Task: estimate the DFT (PBEsol) result for a neutral Si vacancy (site 4 of 6) in GeSi3 [P3m1] (32-atom cell).
Answer: average outward movement of the atoms coordinating the defect site -0.063 Å and largest displacement of a host atom 0.370 Å